Calculated properties

PET-MAD-S 1.6 (machine-learned potential) predicts that TiKPBr2 (P-6m2) (constrained to the KHfPBr2 lattice) has an elastic constant C44 of 19.64 GPa and a Poisson's ratio (Hill average) of 0.339. DFT (PBEsol) gives In2AsSb (P-4m2) (remark: doubtful) an elastic constant C44 of 28.97 GPa, a Poisson's ratio (Hill average) of 0.313, a Vickers hardness (empirical estimate) of 3.209 GPa, a longitudinal speed of sound in a polycrystal of 3.702 km/s, a transverse speed of sound in a polycrystal of 1.932 km/s and an elastic Debye temperature of 204.7 K. DFT (PBEsol) predicts that K2CuAsCl6 (Fm-3m) has an elastic constant C44 of 14.74 GPa, a Poisson's ratio (Hill average) of 0.334, a longitudinal speed of sound in a polycrystal of 4.481 km/s, a transverse speed of sound in a polycrystal of 2.240 km/s and an elastic Debye temperature of 259.8 K. MACE-MPA-0+D3(BJ) (machine-learned potential) gives LaBiAl2O6 (P-3m1) an elastic constant C44 of 108.6 GPa and a Poisson's ratio (Hill average) of 0.414. MACE-MPA-0 (machine-learned potential) gives HfTi5N6 (P-31m) an elastic constant C44 of 101.2 GPa. PET-OMat-S (machine-learned potential) predicts that InFe2Co4Ge (P4/nmm) has an elastic constant C44 of 99.93 GPa, a Poisson's ratio (Hill average) of 0.338, a longitudinal speed of sound in a polycrystal of 5.325 km/s, a transverse speed of sound in a polycrystal of 2.633 km/s and an elastic Debye temperature of 378.6 K. PET-OMAD-S (machine-learned potential) gives La2LiNaSe4 (P4/mmm) an elastic constant C44 of 10.85 GPa. DFT (PBEsol) predicts that AlLu2Mg (Fm-3m) has an elastic constant C44 of 70.25 GPa, a Poisson's ratio (Hill average) of 0.239, a longitudinal speed of sound in a polycrystal of 3.942 km/s, a transverse speed of sound in a polycrystal of 2.308 km/s and an elastic Debye temperature of 270.4 K. SevenNet-l3i5 (machine-learned potential) predicts that AlIn2YO6 (R3) has an elastic constant C44 of 65.57 GPa, a Poisson's ratio (Hill average) of 0.303, a longitudinal speed of sound in a polycrystal of 6.301 km/s, a transverse speed of sound in a polycrystal of 3.347 km/s and an elastic Debye temperature of 483.7 K. DFT (PBE) predicts that face-centered cubic Au has an elastic constant C44 of 26.97 GPa. Experimentally, it has a C44 of 42 GPa (cubic, single crystal, 296.5 K). PET-OMat-S (machine-learned potential) predicts that Fe3Ge2 (P-6m2) has an elastic constant C44 of 52.51 GPa, a Poisson's ratio (Hill average) of 0.297, a longitudinal speed of sound in a polycrystal of 5.329 km/s, a transverse speed of sound in a polycrystal of 2.864 km/s and an elastic Debye temperature of 398.0 K. PET-MAD-S 1.6+D3(BJ) (machine-learned potential) gives AlGa2As3 (I-4m2) an elastic constant C44 of 52.78 GPa. SevenNet-0 (machine-learned potential) predicts that AlAg (R-3m) has an elastic constant C44 of 22.14 GPa, a Poisson's ratio (Hill average) of 0.417, a longitudinal speed of sound in a polycrystal of 4.223 km/s, a transverse speed of sound in a polycrystal of 1.590 km/s and an elastic Debye temperature of 209.1 K. EAM (force field) gives Al2CuCo (R3m) (remark: doubtful: it relaxed to a cell whose proportions differ from the given one's by over 8%) an elastic constant C44 of 34.29 GPa, a Poisson's ratio (Hill average) of 0.325, a longitudinal speed of sound in a polycrystal of 5.069 km/s, a transverse speed of sound in a polycrystal of 2.579 km/s and an elastic Debye temperature of 357.0 K. Stillinger-Weber (force field) gives Zn4CdS5 (I-4m2) an elastic constant C44 of 25.31 GPa. SevenNet-l3i5 (machine-learned potential) predicts that Sn3SSeTe (P3m1) (constrained to the Pb3SSeTe lattice) has an elastic constant C44 of 2.11 GPa and a Poisson's ratio (Hill average) of 0.382. MACE-MPA-0 (machine-learned potential) gives Ni3Co4Fe (P-4m2) an elastic constant C44 of 142.0 GPa, a Poisson's ratio (Hill average) of 0.281, a longitudinal speed of sound in a polycrystal of 6.157 km/s, a transverse speed of sound in a polycrystal of 3.398 km/s and an elastic Debye temperature of 505.7 K. PET-OMat-S (machine-learned potential) predicts that AlIn6N5As2 (R3m) has an elastic constant C44 of 25.31 GPa, a Poisson's ratio (Hill average) of 0.360, a Vickers hardness (empirical estimate) of 4.108 GPa, a longitudinal speed of sound in a polycrystal of 4.534 km/s, a transverse speed of sound in a polycrystal of 2.123 km/s and an elastic Debye temperature of 269.6 K. MACE-MPA-0 (machine-learned potential) gives CoFe2MnGe2 (P3m1) an elastic constant C44 of 59.45 GPa. EAM (force field) gives PdCo3 (P-6m2) an elastic constant C44 of 52.85 GPa, a Poisson's ratio (Hill average) of 0.355, a longitudinal speed of sound in a polycrystal of 5.132 km/s, a transverse speed of sound in a polycrystal of 2.431 km/s and an elastic Debye temperature of 353.6 K. PET-OMat-S (machine-learned potential) predicts that MoNi (P4/mmm) has an elastic constant C44 of 147.7 GPa, a Poisson's ratio (Hill average) of 0.327, a longitudinal speed of sound in a polycrystal of 5.964 km/s, a transverse speed of sound in a polycrystal of 3.022 km/s and an elastic Debye temperature of 427.6 K. PET-OMAD-S (machine-learned potential) gives Sc2Ba3S6 (I4/mmm) an elastic constant C44 of 17.51 GPa. SevenNet-0 (machine-learned potential) predicts that GaYN2 (P-4m2) has an elastic constant C44 of 36.82 GPa, a Poisson's ratio (Hill average) of 0.359, a longitudinal speed of sound in a polycrystal of 5.558 km/s, a transverse speed of sound in a polycrystal of 2.608 km/s and an elastic Debye temperature of 352.8 K. PET-OMat-S (machine-learned potential) predicts that alpha-Ti has an elastic constant C44 of 45.93 GPa, a Poisson's ratio (Hill average) of 0.271, a longitudinal speed of sound in a polycrystal of 6.375 km/s, a transverse speed of sound in a polycrystal of 3.572 km/s and an elastic Debye temperature of 457.5 K. When it is measured, the C44 is 46.7 GPa (hcp), the Poisson's ratio is 0.34 (hcp), the longitudinal speed of sound is 6070 m/s (298 K), the transverse speed of sound is 3.12 km/s (commercially pure) and the Debye temperature is 420 K (low-temperature value).